DFT results

tetragonal MoNTa [P4/nmm, No. 129], (100) slab, film thickness 4.6 Å; vdW-DF2; density of states within about 0.2 eV of the Fermi energy: 0.802 states/eV per atom
tetragonal CaGaO6SrTa [I-4, No. 82]; DFT-LDA; volume: 11.6 Å³ per atom